DFT results

- Ga4As2O9 in Pmna, (001) surface plane: r2SCAN specific surface energy 0.8 J m⁻²
- pyrochlore Sc2Si2O7 in Fd-3m, (110) surface: r2SCAN specific surface energy 1.4 J m⁻²
- Ga15PbSnSb15 in Cm, (001) surface plane: r2SCAN specific surface energy 0.6 J m⁻²
- Sc3WRu4 in R-3m, (01-15) surface: r2SCAN specific surface energy 2.5 J m⁻²